First-principles data

YAl3N4 (Cm, No. 8), Na_Al center, atomically ordered alloy, substitution at the 2a Wyckoff site, 4 neighbouring N atoms, average site–N distance 1.95 Å by DD-RSH-CAM => transition level above valence band (0/-1) 1.54 eV, transition level below conduction band (0/-1) 2.73 eV, transition level above valence band (-1/-2) 1.87 eV, transition level below conduction band (-1/-2) 2.40 eV
4-layer hexagonal (4H) form of CaGeO3, cell relaxed at zero pressure by HSE06 on r2SCAN+rVV10 geometries (remark: not checked against measurements; the 4H hexagonal cell's phonons weren't tested) => energy relative to the perovskite phase 211.4 meV per formula unit
Ru(0001)-(2×2) with 0.25 ML of O in hcp sites, N atom (bonded to 2 C and Si) of intact adsorbed SiMe3(NEt2), surface coverage 0.99 nm⁻² by PBEsol ΔSCF on r2SCAN+rVV10 geometries (remark: its lab check passed, but had no case like this; the hole is probably overscreened in this small cell) => core-level N 1s binding energy (from the Fermi level, calibrated to one measured line) 398.13 eV
4H-SiC, Fe_Si center, 4H polytype, charge +1, spin 3/2, on the hexagonal site of Si, about C3v symmetry, nucleus: C with 4 Si at 1.88 to 1.90 Å, 4.77 Å from the atom with the most spin, mean of 3 alike by HSE06 (remark: the ground state is unsure) => principal ¹³C hyperfine value (smallest in size) 1.35 MHz, principal ¹³C hyperfine value (middle in size) 1.82 MHz, principal ¹³C hyperfine value (largest in size) 2.12 MHz, core-polarization part of the isotropic ¹³C hyperfine coupling 0.31 MHz
Rh (Fm-3m), interstitial S, most stable site, S next to 6 Rh, S taken from S2 gas by r2SCAN (remark: not checked against measurements) => solution energy (without zero-point energy) 1.28 eV, solution energy (with zero-point energy) 1.34 eV
complex of GaH(CH3)2 with Al(CH3)3 formed when Ga(CH3)3 and AlH(CH3)2 exchange ligands in the gas phase, spin singlet by ωB97X-D3(BJ) => Al-C distance (bond that the reaction forms) 1.95 Å, Al-C Mayer bond order (bond that the reaction forms) 1.11
NiAl (Pm-3m, No. 221), Rh_Al center by PBEsol on r2SCAN geometries (remark: not checked against measurements) => solution energy (against bulk Rh and bulk Al) 1.22 eV
Σ9 (114)[1-10] symmetric tilt grain boundary in rock-salt HfN by PBEsol (remark: not checked against measurements) => grain boundary energy 2.380 J/m²
CH3C* adlayer on ε-TaN(10-11) (N termination), surface cell area 1.12 nm² by r2SCAN+rVV10//rev-vdW-DF2 (remark: not checked against measurements; the surface itself rearranges; at best metastable in rev-vdW-DF2; lies above a mixture of thinner and denser layers in rev-vdW-DF2) => mean formation energy per adsorbate (8.9 per nm², against CH4(g) and H2(g)) 2.39 eV
ZnO, Al_Zn-N_O associate, charge 0, Cs symmetry, local vibrational mode: the 9th highest of 9, in a phonon gap by r2SCAN (remark: its lab check passed, but had no case like this) => harmonic wavenumber 311 cm-1
layered hexagonal (held flat) Al0.67Sc0.33N with Y on 2.08% of the cation sites, stress-free, one quasi-random Al31Sc16YN48 cell by r2SCAN+rVV10 => mean Bader charge of Al 2.51 e, mean Bader charge of Sc 1.88 e, mean Bader charge of Y 1.93 e, mean Bader charge of N -2.29 e
monoclinic HfO2 (P2_1/c, No. 14), N_O-Sn_Hf associate, charge -1, on the O site with 4 Hf at 2.14 to 2.25 Å, atom: Sn with 6 O at 2.05 to 2.54 Å and 1 N at 2.06 Å, part of the defect by HSE06 ΔSCF on r2SCAN geometries (remark: such values missed their lab check, which had only other elements) => core-level Sn 3d binding-energy shift (relative to Sn on Hf's site at charge 0) -0.65 eV